First-principles data

Compound	Space group	Case	Theory	Remark	Surface energy [J m-2]
(100)-oriented LaNi₂BiAs surface	P4/nmm	6.6 Å film	PBEsol	doubtful: the cells may differ in a second way, such as a distortion that only some of them made, so their differences needn't come from the stated change	1.03
(100)-oriented AgAl surface	C2/m	4.1 Å film	HSE06	doubtful: it includes the strain energy of another functional's geometry	1.04
(110)-oriented Ge₃C₂ surface	Imm2	11.4 Å film	HSE06	doubtful: it includes the strain energy of another functional's geometry	1.79
Hf4ZrC2N3	C2/m	(100) surface, 14.0 Å film	r²SCAN	-	2.91
(010)-oriented CuNiSbS₃ surface	P2₁2₁2₁	11.1 Å film	SOGGA	doubtful: it includes the strain energy of another functional's geometry	0.72
Ti5Ru4Rh	P4/mmm	(110) surface, 4.3 Å film	PET-OMAD-S (machine-learned potential)	-	2.24
(100)-oriented HfTi₂Al₂ surface	P4/mbm	3.7 Å film	mBEEF	doubtful: it includes the strain energy of another functional's geometry	2.02
(11-20)-oriented Ca₂AsI surface	R-3m	4.3 Å film	CHGNet 0.3.0+D3(BJ) (machine-learned potential)	-	0.70
(11-20)-oriented SnGeSiO₆ surface	P312	9.6 Å film	r2SCAN-L	doubtful: it includes the strain energy of another functional's geometry	1.53
PtSe	P42/m	(101) surface, 9.6 Å film	SCAN	doubtful: it includes the strain energy of another functional's geometry	0.92
(010)-oriented CoPt₆Ni₅ surface	Cmmm	17.1 Å film	r²SCAN	-	2.28
(001)-oriented YCuS₂ surface	P2₁2₁2₁	6.2 Å film	r2SCAN+D3(BJ)-ATM	-	0.71
(11-20)-oriented Cr₂WMoN₄ surface	P-6m2	4.2 Å film	HSEsol	doubtful: it includes the strain energy of another functional's geometry	3.20
(001)-oriented Pt₂GaSi surface	P2₁/m	12.5 Å film	LDA	doubtful: it includes the strain energy of another functional's geometry	1.55
(110)-oriented LiTlSe₂ surface	I-42d	6.3 Å film	PBEsol	-	0.36
(010)-oriented La₂C₂O surface	C2/c	4.3 Å film	PBEsol	-	0.87